Computed values

amorphous SiO2 surface bearing 4.1 OH per square nanometre, etch step (*O)3SiF + HF(g) → (*O)2SiF2 + *OH (HF breaking the Si-O back bond), at a site where one Si atom starts bonded to F at 1.59, O at 1.60, O at 1.63, O at 1.63 Å, 1.45 nm² cell
functional: transition-state theory on r2SCAN+rVV10
remark: this method missed its lab check on barriers; one patch of a glass that a learned potential made; one site of one small amorphous model; the reference surface relaxed to a lower form; the surface is metastable, as it has a lower form
log10 of the rate of crossing the barrier in s⁻¹ (from the gas at 1 Torr, per free site, 25 °C): -6.9
log10 of the rate of crossing the barrier in s⁻¹ (from the gas at 1 Torr, per free site, 250 °C): -2.8
log10 of the rate of crossing the barrier in s⁻¹ (from the gas at 1 Torr, per free site, 600 °C): -0.6
log10 of the rate constant of crossing the barrier in s⁻¹ (from the adsorbed state, 25 °C): -6.2
log10 of the rate constant of crossing the barrier in s⁻¹ (from the adsorbed state, 250 °C): 1.6
log10 of the rate constant of crossing the barrier in s⁻¹ (from the adsorbed state, 600 °C): 5.9

otherwise H-covered Si(001)-2×1 with rebonded SB steps, reaction SiH2Cl2(g) → SiHCl2* + H* (dissociative adsorption) at the two atoms of the upper terrace's last dimer (bare Si and bare Si), 4.73 nm² cell
functional: transition-state theory on r2SCAN+rVV10
remark: this method missed its lab check on barriers
log10 of the rate of crossing the barrier in s⁻¹ (from the gas at 1 Torr, per free site, 400 °C): 1.6
log10 of the rate of crossing the barrier in s⁻¹ (from the gas at 1 Torr, per free site, 600 °C): 1.6
log10 of the rate of crossing the barrier in s⁻¹ (from the gas at 1 Torr, per free site, 800 °C): 1.6
log10 of the rate of crossing the barrier in s⁻¹ (from the gas at 1 Torr, per free site, 1000 °C): 1.6
log10 of the rate constant of crossing the barrier in s⁻¹ (from the adsorbed state, 400 °C): 10.0
log10 of the rate constant of crossing the barrier in s⁻¹ (from the adsorbed state, 600 °C): 10.3

(100) germanium with a 2×1 dimer reconstruction and every dimer atom singly H-terminated, etch step (*Ge)2(*GeH)GeF + H2O(g) → (*Ge)(*GeH)GeF(OH) + *GeH (H2O breaking the Ge-Ge back bond), 1.28 nm² cell
functional: transition-state theory on r2SCAN+rVV10
remark: this method missed its lab check on barriers
log10 of the rate of crossing the barrier in s⁻¹ (from the gas at 1 Torr, per free site, 25 °C): -15.9
log10 of the rate of crossing the barrier in s⁻¹ (from the gas at 1 Torr, per free site, 250 °C): -8.2
log10 of the rate of crossing the barrier in s⁻¹ (from the gas at 1 Torr, per free site, 600 °C): -3.9
log10 of the rate constant of crossing the barrier in s⁻¹ (from the adsorbed state, 25 °C): -13.7
log10 of the rate constant of crossing the barrier in s⁻¹ (from the adsorbed state, 250 °C): -3.1
log10 of the rate constant of crossing the barrier in s⁻¹ (from the adsorbed state, 600 °C): 2.5

amorphous InGaZnO4 with an areal OH density of 6.9 groups/nm², reaction O-Si(OEt)3* + H2O → O-Si(OH)(OEt)2* + EtOH (co-reactant's ligand exchange; following O-H* + Si(OEt)4 → O-Si(OEt)3* + EtOH; the grafted Si is bonded to one O of the surface), 1.16 nm² cell
functional: transition-state theory on ωB97M-V//r2SCAN+rVV10
remark: r2SCAN+rVV10 missed its lab check on barriers; one patch of a glass that a learned potential made; the barrier may be largely the molecule's release from another site
log10 of the rate of crossing the barrier in s⁻¹ (from the gas at 1 Torr, per free site, 200 °C): -5.2
log10 of the rate of crossing the barrier in s⁻¹ (from the gas at 1 Torr, per free site, 300 °C): -4.1
log10 of the rate of crossing the barrier in s⁻¹ (from the gas at 1 Torr, per free site, 400 °C): -3.4
log10 of the rate constant of crossing the barrier in s⁻¹ (from the adsorbed state, 100 °C): -7.0
log10 of the rate constant of crossing the barrier in s⁻¹ (from the adsorbed state, 200 °C): -2.9
log10 of the rate constant of crossing the barrier in s⁻¹ (from the adsorbed state, 300 °C): -0.3

clean Si(001)-2×1, with its top two layers of Ge, reaction Ge2H6(g) → GeH3* + GeH3* (dissociative adsorption; the two halves go to facing atoms of two dimer rows) at whichever two nearby dimer atoms give the lowest path (bare Ge and bare Ge), 2.36 nm² cell
functional: transition-state theory on HSE06-D3(BJ)//r2SCAN+rVV10
remark: r2SCAN+rVV10 missed its lab check on barriers
log10 of the rate of crossing the barrier in s⁻¹ (from the gas at 1 Torr, per free site, 400 °C): 2.0
log10 of the rate of crossing the barrier in s⁻¹ (from the gas at 1 Torr, per free site, 600 °C): 2.0
log10 of the rate of crossing the barrier in s⁻¹ (from the gas at 1 Torr, per free site, 800 °C): 1.9
log10 of the rate of crossing the barrier in s⁻¹ (from the gas at 1 Torr, per free site, 1000 °C): 2.0
log10 of the rate constant of crossing the barrier in s⁻¹ (from the adsorbed state, 400 °C): 7.3
log10 of the rate constant of crossing the barrier in s⁻¹ (from the adsorbed state, 600 °C): 8.4

F/NH-terminated a-Si3N4 (4.3 F/nm², 4.3 NH/nm²), etch step (*N)3SiF + COF2(g) → (*N)2SiF2 + *N(COF) (COF2 breaking the Si-N back bond), at the Si that starts bonded to F at 1.58, N at 1.73, N at 1.77 and N at 1.80 Å, whose 1.77 Å bond breaks, 1.16 nm² cell
functional: transition-state theory on HSE06-D3(BJ)//r2SCAN+rVV10
remark: r2SCAN+rVV10 missed its lab check on barriers; its edge-sharing tetrahedra may be unusually reactive; one patch of a glass that a learned potential made; one site of one small amorphous model; the surface is metastable, as it has a lower form
log10 of the rate of crossing the barrier in s⁻¹ (from the gas at 1 Torr, per free site, 25 °C): -13.8
log10 of the rate of crossing the barrier in s⁻¹ (from the gas at 1 Torr, per free site, 250 °C): -7.9
log10 of the rate of crossing the barrier in s⁻¹ (from the gas at 1 Torr, per free site, 600 °C): -4.5
log10 of the rate constant of crossing the barrier in s⁻¹ (from the adsorbed state, 25 °C): -8.1
log10 of the rate constant of crossing the barrier in s⁻¹ (from the adsorbed state, 250 °C): 1.0
log10 of the rate constant of crossing the barrier in s⁻¹ (from the adsorbed state, 600 °C): 5.8

AlN(10-10) passivated with NH2 on Al and H on N, one on each top-layer atom, reaction N-AlEt2* + H → N-AlEt* + C2H6 (ligand's removal by a hydrogen atom; following N-H* + AlEt3 → N-AlEt2* + C2H6; the grafted Al is bonded to one N and one NH2 of the surface), 0.93 nm² cell
functional: transition-state theory on HSE06-D3(BJ)//r2SCAN+rVV10
remark: not checked against measurements
log10 of the rate of crossing the barrier in s⁻¹ (from the gas at 1 Torr, per free site, 100 °C): -4.0
log10 of the rate of crossing the barrier in s⁻¹ (from the gas at 1 Torr, per free site, 200 °C): -2.1
log10 of the rate of crossing the barrier in s⁻¹ (from the gas at 1 Torr, per free site, 300 °C): -0.8
log10 of the rate of crossing the barrier in s⁻¹ (from the gas at 1 Torr, per free site, 400 °C): 0.1

uncovered monoclinic ZrO2 (-111), etch step NF3(g) → 2 F (each on 1 Zr) + F (on 2 Zr) + N (on 1 O), which forms NO, where the NO is held as a cation (NF3 breaking its N-F bond), 1.33 nm² cell
functional: transition-state theory on RPBE//r2SCAN+rVV10
remark: not checked against measurements
log10 of the rate of crossing the barrier in s⁻¹ (from the gas at 1 Torr, per free site, 25 °C): -7.8
log10 of the rate of crossing the barrier in s⁻¹ (from the gas at 1 Torr, per free site, 250 °C): -3.8
log10 of the rate of crossing the barrier in s⁻¹ (from the gas at 1 Torr, per free site, 600 °C): -1.4

hydroxylated rutile SnO2(110), with 4.7 terminal OH and 4.7 bridging OH per nm², reaction O-InMe2* + H2O → O-InMe(OH)* + CH4 (co-reactant's ligand exchange; following O-H* + InMe3 → O-InMe2* + CH4; the grafted In is bonded to one O and one OH of the surface), 1.29 nm² cell
functional: transition-state theory on ωB97M-V//r2SCAN+rVV10
remark: r2SCAN+rVV10 missed its lab check on barriers; a lower path may exist; sensitive to the slab's thickness
log10 of the rate of crossing the barrier in s⁻¹ (from the gas at 1 Torr, per free site, 100 °C): -3.9
log10 of the rate of crossing the barrier in s⁻¹ (from the gas at 1 Torr, per free site, 200 °C): -2.6
log10 of the rate of crossing the barrier in s⁻¹ (from the gas at 1 Torr, per free site, 300 °C): -1.6
log10 of the rate of crossing the barrier in s⁻¹ (from the gas at 1 Torr, per free site, 400 °C): -1.0
log10 of the rate constant of crossing the barrier in s⁻¹ (from the adsorbed state, 100 °C): -1.5
log10 of the rate constant of crossing the barrier in s⁻¹ (from the adsorbed state, 200 °C): 1.6

InP(100)-(2×2), ending in P dimers with one H each, etch step *PH + HBr(g) → Br (on 2 In) + *PH-H (HBr splitting its H-Br bond), 1.39 nm² cell
functional: transition-state theory on r2SCAN+rVV10
remark: not checked against measurements
log10 of the rate of crossing the barrier in s⁻¹ (from the gas at 1 Torr, per free site, 25 °C): 1.9
log10 of the rate of crossing the barrier in s⁻¹ (from the gas at 1 Torr, per free site, 250 °C): 2.3
log10 of the rate of crossing the barrier in s⁻¹ (from the gas at 1 Torr, per free site, 600 °C): 2.6
log10 of the rate constant of crossing the barrier in s⁻¹ (from the adsorbed state, 25 °C): 3.8
log10 of the rate constant of crossing the barrier in s⁻¹ (from the adsorbed state, 250 °C): 7.6
log10 of the rate constant of crossing the barrier in s⁻¹ (from the adsorbed state, 600 °C): 9.7

GaAs(110) clean surface, reaction PH3(g) → PH2* + H* (dissociative adsorption; PH2 goes to the Ga atom and H to the As atom) at two bonded surface atoms (bare Ga and bare As), 1.35 nm² cell
functional: transition-state theory on r2SCAN+rVV10
remark: this method missed its lab check on barriers
log10 of the rate of crossing the barrier in s⁻¹ (from the gas at 1 Torr, per free site, 400 °C): -1.8
log10 of the rate of crossing the barrier in s⁻¹ (from the gas at 1 Torr, per free site, 550 °C): -0.9
log10 of the rate of crossing the barrier in s⁻¹ (from the gas at 1 Torr, per free site, 700 °C): -0.3
log10 of the rate constant of crossing the barrier in s⁻¹ (from the adsorbed state, 400 °C): 2.8
log10 of the rate constant of crossing the barrier in s⁻¹ (from the adsorbed state, 550 °C): 4.5
log10 of the rate constant of crossing the barrier in s⁻¹ (from the adsorbed state, 700 °C): 5.8

hydroxylated monoclinic HfO2(001) with 7.6 bridging OH/nm², reaction O-H* + MoO2Cl2 → O-MoO2Cl* + HCl (first ligand exchange), 1.06 nm² cell
functional: transition-state theory on RPBE//r2SCAN+rVV10
remark: r2SCAN+rVV10 missed its lab check on barriers; a lower path may exist
log10 of the rate of crossing the barrier in s⁻¹ (from the gas at 1 Torr, per free site, 400 °C): -7.7
log10 of the rate constant of crossing the barrier in s⁻¹ (from the adsorbed state, 100 °C): -3.7
log10 of the rate constant of crossing the barrier in s⁻¹ (from the adsorbed state, 200 °C): 0.1
log10 of the rate constant of crossing the barrier in s⁻¹ (from the adsorbed state, 300 °C): 2.5
log10 of the rate constant of crossing the barrier in s⁻¹ (from the adsorbed state, 400 °C): 4.2